At the HSE06 on r2SCAN geometries level, a Ga atom (bonded to 4 O at 1.84 to 1.85 Å) in amorphous form of InGaZnO₄ (quenched structure 2, no defects) (remark: such values missed their lab check; a learned potential made the glass) shows a ⁷¹Ga quadrupolar coupling constant C_Q of 11.6 MHz.